[r2SCAN] triclinic AuF8Ir2O2 in P-1: heat of formation = -1.3 eV atom⁻¹
[r2SCAN] monoclinic Ti-W-Sn compound TiWSn2 in P21/m: largest site-resolved magnetic moment = 0.57 μ_B, saturation magnetisation μ_0M_s = 0.00 T, absolute spin polarisation at the Fermi level = 0.00 %, energy change from FM to the most stable non-FM ordering = -5 meV per magnetic atom
[r2SCAN+U] monoclinic CrFe6Li9O32P8 in Pm: heat of formation = -2.4 eV atom⁻¹
[r2SCAN] (112) tetragonal Ba4FMn2O11SbTa surface in I4mm: surface energy = 0.9 J/m²
[r2SCAN] triclinic copper hafnium oxide (Cu4HfO4) in P-1: computed VBM–CBM gap = 0.9 eV
[r2SCAN+U] monoclinic FeGdMnO6Sr in P21 (remark: the magnetic order is undecided): largest site-resolved magnetic moment = 6.89 μ_B, saturation magnetisation μ_0M_s = 1.54 T, energy change from FM to the most stable non-FM ordering = 0.0 meV per magnetic atom
[r2SCAN] triclinic nickel zirconium tungsten nitride (NiZrWN4) in P-1: heat of formation = -0.7 eV atom⁻¹
[r2SCAN+rVV10] orthorhombic yttrium aluminum arsenide (YAlAs2) in Pmn21: heat of formation = -1.2 eV atom⁻¹
[r2SCAN] (0001) trigonal C42LiS8TlV4 surface in P3: surface energy = 0.1 J/m²
[r2SCAN+U] delafossite CuFeO2 in R-3m: mass density = 5.50 g/cm^3, formation energy ΔE_cp relative to the most competing phases = 12 meV atom⁻¹; vs expt.: density 5.503 g/cm³ (delafossite, calculated from lattice constants, X-ray cell)
[r2SCAN] hexagonal Cr-Ir-Ag compound CrIr2Ag in P63/mmc: mass density = 15.59 g/cm^3, formation energy ΔE_cp relative to the most competing phases = 166 meV atom⁻¹, cohesive energy per atom = 5.17 eV atom⁻¹, Fermi-level density of states = 0.53 per eV per atom
[r2SCAN+rVV10] orthorhombic Ni2S2Te in Pbcn: heat of formation = -0.3 eV atom⁻¹
[r2SCAN] orthorhombic lanthanum tungsten oxide (La2WO5) in Pmmm: heat of formation = -3.2 eV atom⁻¹
[r2SCAN+rVV10] monoclinic B2S2Se in Cc: mass density = 3.68 g/cm^3, formation energy ΔE_cp relative to the most competing phases = 86 meV atom⁻¹, cohesive energy per atom = 4.60 eV atom⁻¹
[r2SCAN] cubic scandium nickel rhodium silicide (Sc6Ni8Rh8Si7) in Fm-3m: mass density = 7.38 g/cm^3, formation energy ΔE_cp relative to the most competing phases = 0 meV atom⁻¹, cohesive energy per atom = 5.65 eV atom⁻¹, Fermi-level density of states = 0.57 per eV per atom
[HSE06] CaF2 in Fm-3m: computed VBM–CBM gap = 9.4 eV; vs expt.: band gap 12.0 eV (298 K)
[the RPA on formation and cohesion (on r2SCAN's orbitals)] tetragonal scandium nickel silicide (ScNi2Si2) in I4/mmm: compound formation energy from RPA total energies = -0.69 eV atom⁻¹, cohesive energy E_coh from ACFDT-RPA = 4.97 eV atom⁻¹
[an optimally tuned hybrid (PBE-based)] rhombohedral AsInTeZn in R3m: tuned short-range exact-exchange mixing parameter = 30.8 %, spatial spread of the Wannier orbital on which the hybrid functional is tuned = 3.50 Å²
[r2SCAN] In7Si2 in P-3m1: mass density = 6.16 g/cm^3, cohesive energy per atom = 2.90 eV atom⁻¹, Fermi-level density of states = 0.31 per eV per atom
[PBEsol+DMFT at 600 K] tetragonal CuB2O4 (copper metaborate) in P42/mnm, double counting: following, bands: pbesol, kelvin: 600: percentage of magnetic-ion-derived states at the poorer edge of the DMFT gap E_g, reported as 0 if E_g is zero or set by a wide band = 34 %
[r2SCAN+rVV10] orthorhombic AsMg3P2Y in Pnma: computed VBM–CBM gap = 1.1 eV
[r2SCAN+rVV10] monoclinic SbSiTe4 in C2/m: volume per atom = 33 A^3/atom
[r2SCAN] triclinic gadolinium yttrium hafnium oxide (Gd3YHf3O11) in P1: volume per atom = 14 A^3/atom
[r2SCAN] monoclinic Ca2UO5 (dicalcium uranate) in P21/c: volume per atom = 15 A^3/atom